DFT results

According to RPBE + transition-state theory with a kT/h prefactor, an O vacancy adjacent to the Si(001)/SiO$_{2}$ interface in model 3 (0.9 Å into the Si from interface 1, total charge 0, reaction: among the atoms of Si-Si + NH3, a step that breaks N-H and forms Si-H) (remark: one path at one site in one model; a more direct path may be much lower; not checked against measurements) has a log10(k$_{f}$/s⁻¹) with zero-point energy correction at 125 °C of 7.0, a log10(k$_{f}$/s⁻¹) with zero-point energy correction at 400 °C of 9.7, a log10 of the backward rate constant in s⁻¹, including ZPE correction, at 125 °C of 4.7 and a log10 of the backward rate constant in s⁻¹, including ZPE correction, at 400 °C of 8.3.
At the RPBE + transition-state theory with a kT/h prefactor level, a regular Si-N bond near the interface of nitrided SiO2 on Si0.75Ge0.25(110) strained to Si (0.2 Å into the amorphous SiO2 from interface 1, total charge 0, reaction: Si-N + H2 → Si-H + H-N) (remark: one path at one site in one model; may include a change elsewhere in the stack; not checked against measurements) shows a log10(k$_{f}$/s⁻¹) with zero-point energy correction at 125 °C of 0.7, a log10(k$_{f}$/s⁻¹) with zero-point energy correction at 400 °C of 5.9, a log10 of the backward rate constant in s⁻¹, including ZPE correction, at 125 °C of -7.8 and a log10 of the backward rate constant in s⁻¹, including ZPE correction, at 400 °C of 0.9.
According to r2SCAN + transition-state theory with a kT/h prefactor, a near-interface Ge dangling-bond defect backed by one Ge and two Si at SiO$_{2}$ on relaxed Si$_{0.5}$Ge$_{0.5}$(001) (0.9 Å into the Si0.5Ge0.5 from interface 1, total charge 0, reaction: Ge-H + HF → Ge-F + H2) (remark: one path at one site in one model; not checked against measurements) has a log10(k$_{f}$/s⁻¹) with zero-point energy correction at 125 °C of -8.0, a log10(k$_{f}$/s⁻¹) with zero-point energy correction at 400 °C of 0.8, a log10 of the backward rate constant in s⁻¹, including ZPE correction, at 125 °C of 2.2 and a log10 of the backward rate constant in s⁻¹, including ZPE correction, at 400 °C of 6.8.
According to r2SCAN + transition-state theory with a kT/h prefactor, a Si DB backed by three Si atoms near the Si(001)/Al$_{2}$O$_{3}$ interface (0.5 Å into the Si from interface 2, the lower (001) face of Si against Al2O3, total charge -1, reaction: Si-H + H in a bond of the channel → bare Si + H2) (remark: one path at one site in one model; the bonds that change differ from those named; the same calculation in HSE06 missed its lab check) has a log10(k$_{f}$/s⁻¹) with zero-point energy correction at 125 °C of 1.4, a log10(k$_{f}$/s⁻¹) with zero-point energy correction at 400 °C of 6.3, a log10 of the backward rate constant in s⁻¹, including ZPE correction, at 125 °C of 0.7 and a log10 of the backward rate constant in s⁻¹, including ZPE correction, at 400 °C of 5.9.
According to HSE06 + transition-state theory with a kT/h prefactor, a Si dangling bond (backed by three Si) near the interface of HfO2 on Si(001) (0.6 Å into the Si from interface 1, the upper (001) face of Si against HfO2, total charge 0, reaction: Si-H + NH3 → Si-NH2 + H2) (remark: one path at one site in one model; the bonds that change differ from those named; not checked against measurements) has a log10(k$_{f}$/s⁻¹) with zero-point energy correction at 125 °C of 9.9, a log10(k$_{f}$/s⁻¹) with zero-point energy correction at 400 °C of 11.3, a log10 of the backward rate constant in s⁻¹, including ZPE correction, at 125 °C of 5.8 and a log10 of the backward rate constant in s⁻¹, including ZPE correction, at 400 °C of 8.9.
At the HISS + transition-state theory with a kT/h prefactor level, a Si DB backed by three Si atoms near the Si(001)/HfSiO$_{4}$ interface (0.5 Å into the Si from interface 2, the lower (001) face of Si against HfSiO4, total charge 0, reaction: Si-H + H′2 → Si-H′ + HH′) (remark: one path at one site in one model; the same calculation in HSE06 missed its lab check) shows a log10(k$_{f}$/s⁻¹) with zero-point energy correction at 125 °C of -20.0, a log10(k$_{f}$/s⁻¹) with zero-point energy correction at 400 °C of -6.3, a log10 of the backward rate constant in s⁻¹, including ZPE correction, at 125 °C of -20.5 and a log10 of the backward rate constant in s⁻¹, including ZPE correction, at 400 °C of -6.6.
At the RPBE + transition-state theory with a kT/h prefactor level, oxygen vacancy near the interface of germanium (001) with GeO$_{2}$ (5.1 Å into the amorphous GeO2 from interface 2, total charge 0, reaction: Ge-Ge + HF → Ge-F + H-Ge) (remark: one path at one site in one model; may include a change elsewhere in the stack; not checked against measurements) shows a log10(k$_{f}$/s⁻¹) with zero-point energy correction at 125 °C of -0.9, a log10(k$_{f}$/s⁻¹) with zero-point energy correction at 400 °C of 5.0, a log10 of the backward rate constant in s⁻¹, including ZPE correction, at 125 °C of -7.8 and a log10 of the backward rate constant in s⁻¹, including ZPE correction, at 400 °C of 0.9.
At the HSE06+D3(BJ) + transition-state theory with a kT/h prefactor level, a vacant O site near the amorphous Al$_{2}$O$_{3}$/monolayer MoS$_{2}$ interface (2.6 Å into the amorphous Al2O3 from interface 2, total charge +1, reaction: H in the O vacancy → the vacancy + H on a nearby anion) (remark: one path at one site in one model; not checked against measurements) shows a log10(k$_{f}$/s⁻¹) with zero-point energy correction at 125 °C of -11.4, a log10(k$_{f}$/s⁻¹) with zero-point energy correction at 400 °C of -1.2, a log10 of the backward rate constant in s⁻¹, including ZPE correction, at 125 °C of 6.3 and a log10 of the backward rate constant in s⁻¹, including ZPE correction, at 400 °C of 9.2.